First-principles data

## CuLaO₄Sr (space group I4mm), neutral vacancy on the La sublattice (VLa), 35-atom host supercell, chemical potentials taken from the elemental phases
r²SCAN+D4 results
remark: doubtful: it includes the strain energy of another functional's geometry
energy of formation: 11.05 eV

## body-centered cubic niobium, neutral vacancy (VNb), 32-atom host supercell, chemical potentials taken from the elemental phases
GFN1-xTB (tight binding) results
energy of formation: 0.59 eV
measured: Nb (Im-3m): vacancy formation energy = 2.6 eV (monovacancy formation enthalpy, positron annihilation)

## MoS₆W₂, neutral vacancy on the S sublattice (VS) (next to 2 Mo and 1 W) in a sheet, 27-atom host supercell, chemical potentials taken from the elemental phases
PET-OMat-S (machine-learned potential) results
energy of formation: 2.93 eV

## Al₂Ga₄P₅Sb (space group P1), neutral vacancy on the P sublattice (VP) (site 4 of 5), 24-atom host supercell, chemical potentials taken from the elemental phases
GGA-PBE results
remark: doubtful: it includes the strain energy of another functional's geometry
energy of formation: 2.65 eV

## β-germanium nitride, neutral vacancy on the N sublattice (VN) (site 2 of 2), 28-atom supercell, Ge-rich conditions
GGA-PBEsol results
energy of formation: 2.54 eV

## NbO₅Ta (space group C2/m), neutral vacancy on the Nb sublattice (VNb), 28-atom host supercell, chemical potentials taken from the elemental phases
MACE-MPA-0 (machine-learned potential) results
energy of formation: 12.06 eV

## La₂LuO₉Y₃ (space group Cm), neutral La antisite on the Y site (LaY) (site 1 of 3), 30-atom host supercell, chemical potentials taken from the elemental phases
PET-OMat-S (machine-learned potential) results
energy of formation: 0.34 eV

## HfTe₄Ti (space group P3̄m1), neutral vacancy on the Te sublattice (VTe) (next to 3 Hf), 24-atom host supercell, chemical potentials taken from the elemental phases
MACE-MPA-0 (machine-learned potential) results
remark: doubtful: it includes the strain energy of another functional's geometry
energy of formation: 2.36 eV

## C₅Hf₂Si₃ (space group P3m1), neutral vacancy on the Hf sublattice (VHf) (site 1 of 2), 30-atom host supercell, chemical potentials taken from the elemental phases
SevenNet-0 (machine-learned potential) results
energy of formation: 8.06 eV

## SnGeO4 (space group Pmn21), neutral Ge vacancy, 24-atom cell, from the pure elements
GGA-PBE results
remark: doubtful: it includes the strain energy of another functional's geometry
energy of formation: 10.41 eV

## C₅Si₄Ta (space group P3m1), neutral vacancy on the Ta sublattice (VTa), 40-atom host supercell, chemical potentials taken from the elemental phases
PET-MAD-S 1.6 (machine-learned potential) results
energy of formation: 4.13 eV

## gallium fluoride (GaF₃) (space group R3̄c), neutral vacancy on the F sublattice (VF), 32-atom supercell, F-rich conditions
GGA-PBE results
remark: doubtful: it includes the strain energy of another functional's geometry
energy of formation: 5.18 eV

## Br₆MgSn₂ (space group P3̄1m), neutral Mg antisite on the Sn site (MgSn), 27-atom host supercell, chemical potentials taken from the elemental phases
GGA-PBEsol results
energy of formation: -2.06 eV

## MoRu₇ (space group Cmm2), neutral vacancy on the Ru sublattice (VRu) (site 4 of 4), 32-atom supercell, Mo-rich conditions
GGA-PBE results
remark: doubtful: it includes the strain energy of another functional's geometry
energy of formation: 2.88 eV

## LaFe4P12 (space group Im-3), neutral Fe vacancy, 34-atom cell, from the pure elements
DFT-LDA results
remark: doubtful: it includes the strain energy of another functional's geometry
energy of formation: 4.20 eV

## manganese (Mn) (space group Fm3̄m), neutral vacancy (VMn), 27-atom host supercell, chemical potentials taken from the elemental phases
GGA-PBE results
remark: doubtful
energy of formation: 2.53 eV

## LaPdGa3 (space group I-4m2), neutral La vacancy, 25-atom cell, from the pure elements
DFT-LDA results
energy of formation: 4.37 eV

## Ag2AlGaTe4 (space group I-4), neutral Al interstitial, 32-atom cell, from the pure elements
DFT-LDA results
remark: doubtful: it includes the strain energy of another functional's geometry
energy of formation: 1.49 eV

## CdMgO₃Zn (space group Cm), neutral Cd self-interstitial (Cdᵢ), 36-atom host supercell, chemical potentials taken from the elemental phases
GGA-PBE results
energy of formation: 2.68 eV

## AlAs₃GaIn (space group P3m1), neutral As antisite on the In site (AsIn), 24-atom host supercell, chemical potentials taken from the elemental phases
RPBE+D3 results
remark: doubtful: it includes the strain energy of another functional's geometry
energy of formation: 1.38 eV

## SSeTlYb (space group R3m), neutral Yb antisite on the Tl site (YbTl), 28-atom host supercell, chemical potentials taken from the elemental phases
GGA-PBEsol results
remark: doubtful
energy of formation: -3.59 eV

## GaAl5N6 (space group Cm), neutral O interstitial, 36-atom cell, from the pure elements
GGA-PBE results
energy of formation: 1.55 eV

## AlB2-type titanium diboride, neutral vacancy on the B sublattice (VB), 24-atom supercell, B-rich conditions
MS2 results
remark: doubtful: it includes the strain energy of another functional's geometry
energy of formation: 3.75 eV

## HfO₈Zr₃ (space group Amm2), neutral vacancy on the O sublattice (VO) (site 1 of 6), 24-atom host supercell, chemical potentials taken from the elemental phases
MACE-MPA-0 (machine-learned potential) results
energy of formation: 6.02 eV